DFT results

DFT (r2SCAN) gives cadmium at the titanium position in rhombohedral BaTiO3 (1 in 7) a substitution energy of 9.9 eV. DFT-PBEsol gives the (100) face of Mn3Fe in #139 (5.2 Å film) (remark: doubtful) a density of states within about 0.2 eV of the Fermi level of 1.323 states/eV per atom, a spin polarisation near the Fermi level of 0.64 % and a largest spin moment on one atom of 2.769 μB. WC predicts that the (001) face of HfZr2Ti2N5 in #71 (15.6 Å film) has a work function of 2.4 eV. DFT (r2SCAN) predicts that Al2B2PSb2As in #8 has a theoretical band gap of 0.0 eV. DFT (r2SCAN) gives Sr3PbTe4 in #123 a hole mass (harmonic mean over directions) of 0.239 m_e. HSEsol predicts that Sr2AuIn3 in #8 has a density of states within about 0.4 eV of the Fermi level of 0.399 states/eV per atom. hybrid DFT (HSE06) predicts that WTiSi2C4 in P3m1 (remark: doubtful: it includes the strain energy of another functional's geometry) has a formation energy of 0.0 eV per atom. MACE-MPA-0 (machine-learned potential) gives In4GaAs5 in #82 a formation energy of -0.3 eV per atom. DFT (r2SCAN) gives niobium at the tungsten position in WCrFe in #74 (1 in 12) a substitution energy of -0.2 eV. sX-LDA gives the (11-20) face of Mg3N2 in #167 (10.8 Å film) (remark: doubtful: it includes the strain energy of another functional's geometry) a surface energy of 1.8 J/m². PET-OMat-S (machine-learned potential) gives Ru3PtNi2 in #51 a formation energy of 0.2 eV per atom. hybrid DFT (HSE06) gives ruthenium at the iridium position in IrCoNi2Al4 in #166 (1 in 4) a substitution energy of 0.3 eV. optB88-vdW predicts that the (110) face of β-RbCuC2 (9.5 Å film) has an electron affinity of 2.5 eV. SCAN predicts that Sc2HfO5 in #63 has a theoretical band gap of 5.3 eV. r²SCAN+D3(BJ) predicts that an isolated sheet of Nb3Se2 in #139 (3 layers) has a mean distance to the nearest neighbour of 2.704 Å, a height between the outermost atoms of 22.41 Å and a mean spacing of the layers of 8.424 Å. SevenNet-0 (machine-learned potential) gives YSc2PtGa3Ge2 in #38 a shear modulus (Hill average) of 19.38 GPa, a Young's modulus (Hill average) of 53.95 GPa, a Poisson's ratio (Hill average) of 0.392, a longitudinal speed of sound in a polycrystal of 3.889 km/s, a transverse speed of sound in a polycrystal of 1.640 km/s and an elastic Debye temperature of 208.2 K. hybrid DFT (HSE06) predicts that germanium at the phosphorus position in Ga2PSb in #122 (1 in 10) (remark: doubtful: it includes the strain energy of another functional's geometry) has a substitution energy of 1.6 eV. DFT-PBEsol gives Fe substituting for Cu in Ir4CuAl5 in P4/mmm (1 in 4) a density of states within about 0.4 eV of the Fermi level of 0.237 states/eV per atom, a spin polarisation near the Fermi level of -1.76 %, a net spin moment of the cell of 0.824 μB and a largest spin moment on one atom of 0.911 μB. SG4 gives Sc4Sb3Te in #65 (remark: doubtful: it includes the strain energy of another functional's geometry) a formation energy of -1.0 eV per atom. HLE17 predicts that tin at the antimony position in Al6As5Sb in #146 (1 in 4) (remark: doubtful) has a net spin moment of the cell of 0.979 μB. BEEF-vdW gives Ta17VN9 in Cm a density of states within about 0.4 eV of the Fermi level of 0.400 states/eV per atom. Experiment gives SrTiO3 (Pm-3m) an electron affinity of 3.9 eV. hybrid DFT (HSE06) predicts that the (10-11) face of SrTiO3 in #148 (17.8 Å film) has an electron affinity of 0.8 eV. DFT-PBEsol predicts that the (001) face of VPt3 in #11 (8.9 Å film) has a work function of 5.3 eV. r²SCAN+rVV10 predicts that the (010) face of Ca2NiWO6 in #14 (11.0 Å film) has a net magnetic moment of 0.2 μB per atom.